Simulation summary

* Si: silicon with 1 O and 3 H added, in charge state −1, structure 296ca3: r2SCAN meta-GGA net change in energy since the start -0.95 eV